Task: estimate the LDA result for the point defect Al_S[0] (site 3 of 3) in monoclinic aluminum sulfide (C2/m) (60-site supercell) (remark: doubtful).
Answer: total spin magnetic moment of the cell 0.000 Bohr magnetons and largest atomic spin magnetic moment 0.000 Bohr magnetons

Task: estimate the rVV10 result for the point defect H_i[0] in orthorhombic ClH2HgN (Pmma) (40-site supercell).
Answer: total spin magnetic moment of the cell 1 Bohr magnetons and largest atomic spin magnetic moment 0.175 Bohr magnetons